Simulation summary

r2SCAN meta-GGA predicts that monoclinic Ga2In2S3Se3 (100) (C2, #5) (film thickness 4.8 Å) has an ionization energy of 6.15 eV.
r2SCAN+SOC gives cubic PtSrBa (110) (F-43m, #216) (film thickness 10.5 Å) an ionization energy of 2.38 eV.